{"compound": "InGa2AlO6 (indium gallium aluminum oxide)", "space_group": "R3, rhombohedral", "method": "HSE06@PBE", "calculated bandgap [eV]": 4.33}
{"compound": "H4Mg3O5", "space_group": "P-3m1, trigonal", "method": "rev-vdW-DF2", "elastic stiffness constant C33 [GPa]": 76.78, "elastic stiffness constant C44 [GPa]": 21.86, "νH": 0.222}
{"compound": "MoSSe", "space_group": "P-3m1", "method": "PET-MAD-S 1.6+D3(BJ) (machine-learned potential)", "isotropic shear modulus μ (Hill approximation) [GPa]": 30.34, "Young's modulus E in the Hill approximation [GPa]": 74.20, "elastic stiffness constant C11 [GPa]": 184.4, "elastic stiffness constant C12 [GPa]": 38.42, "elastic stiffness constant C13 [GPa]": 3.58, "elastic stiffness constant C33 [GPa]": 44.32}
{"compound": "Ti3InO6 (titanium indium oxide)", "space_group": "R3, rhombohedral", "method": "DFT (PBEsol)", "cell volume per atom [Å³/atom]": 11.0}
{"compound": "Al2AsP", "space_group": "R-3m, rhombohedral", "method": "DFT (r2SCAN)", "remark": "without LO-TO splitting", "highest-frequency Γ mode without LO–TO splitting [1/cm]": 334}
{"compound": "Ge4S2SeTe", "space_group": "Pm, monoclinic", "system": "+2% (001) biaxial strain", "method": "rev-vdW-DF2", "calculated smallest valence-to-conduction band gap at the same k-point [eV]": 0.788}
{"compound": "Mn-Zn-Al compound Mn2ZnAl", "space_group": "P4/mmm, tetragonal", "system": "+2.25% [110]/[001] shear strain", "method": "DFT (PBE)", "electronic DOS in a window of about ±0.2 eV centered on the Fermi energy [states/eV per atom]": 0.691, "mean Fermi velocity ⟨vF⟩ [10⁵ m/s]": 3.737, "spin polarization near EF [%]": -47.71, "maximum local spin moment [μB]": 2.535}
{"compound": "ScAlGa2N4 (scandium aluminum gallium nitride)", "space_group": "R3m, rhombohedral", "system": "+1.6% (0001) biaxial strain", "method": "DFT (PBE)", "strain energy [meV atom⁻¹]": 7.884, "average of the two in-plane principal stresses (tension taken as positive) [GPa]": 7.951}
{"compound": "PbCdS2 (lead cadmium sulfide)", "space_group": "R-3m, rhombohedral", "system": "with the lattice vectors of PbCdSe2", "method": "DFT (PBEsol)", "remark": "without LO-TO splitting", "highest-frequency Γ mode without LO–TO splitting [1/cm]": 214}
{"compound": "CNTiW", "space_group": "R3m, rhombohedral", "method": "DFT (PBEsol)", "calculated bandgap [eV]": 0.00}
{"compound": "Hg2SeTe", "space_group": "R-3m, rhombohedral", "method": "DFT (PBEsol)", "electronic DOS in a window of about ±0.2 eV centered on the Fermi energy [states/eV per atom]": 0.567, "mean Fermi velocity ⟨vF⟩ [10⁵ m/s]": 6.747}
{"compound": "BiGe2SbSe5", "space_group": "R3m, rhombohedral", "system": "-0.5% (0001) biaxial strain", "method": "rev-vdW-DF2", "cell volume per atom [Å³/atom]": 26.1}